| compound | space group | functional | remark | result |
|---|---|---|---|---|
| MgNi2V2O8 | Cmce | r2SCAN meta-GGA | - | maximum on-site magnetic moment 1.61 Bohr magnetons; saturation magnetisation μ_0M_s 0.00 T; magnetic energy difference ΔE = E_other − EFM (lowest-energy other order) -5 meV per magnetic atom |
| Be₄CuO₅ | C2, no. 5 | r2SCAN+U | without LO-TO splitting | maximum zone-center phonon frequency (no LO-TO splitting) 837 1/cm |